DFT results

formula  symmetry  case  functional  remark  result
SrCa₅S₆  C2/m, no. 12  point defect Vac_Sr, at the defect's most favorable μ limit  r²SCAN with HSE06 band edges  -  formation energy with Fermi level at valence band top (charge +4) 1.83 eV; formation energy with Fermi level at valence band top (charge +3) 1.81 eV; formation energy with Fermi level at valence band top (charge +2) 1.64 eV; formation energy with Fermi level at valence band top (charge +1) 2.61 eV; formation energy with Fermi level at valence band top (charge 0) 3.28 eV; formation energy with Fermi level at valence band top (charge -1) 3.53 eV
YSbSe₃  P2₁/m, no. 11  point defect Sbᵢ, at the defect's most favorable μ limit  r²SCAN+rVV10 with HSE06 band edges  further charges may be stable  formation energy with Fermi level at valence band top (charge +3) -0.31 eV; formation energy with Fermi level at valence band top (charge +2) 0.85 eV; formation energy with Fermi level at valence band top (charge +1) 1.04 eV; formation energy with Fermi level at valence band top (charge 0) 1.69 eV; formation energy with Fermi level at valence band top (charge -1) 2.58 eV
BaCuSeF  P4/nmm, no. 129  point defect Hᵢ, at the defect's most favorable μ limit  r²SCAN with HSE06 band edges  -  formation energy with Fermi level at valence band top (charge +1) 1.19 eV; formation energy with Fermi level at valence band top (charge 0) 2.16 eV; formation energy with Fermi level at valence band top (charge -1) 3.50 eV
tin(II) oxide carbodiimide  Pccn, no. 56  point defect Snᵢ, chemical potential limit: equilibrium with host decomposition phases  r²SCAN with HSE06 band edges  further charges may be stable  formation energy with Fermi level at valence band top (charge +4) 1.65 eV; formation energy with Fermi level at valence band top (charge +3) 1.27 eV; formation energy with Fermi level at valence band top (charge +2) 0.96 eV; formation energy with Fermi level at valence band top (charge +1) 1.63 eV; formation energy with Fermi level at valence band top (charge 0) 2.14 eV; formation energy with Fermi level at valence band top (charge -1) 4.08 eV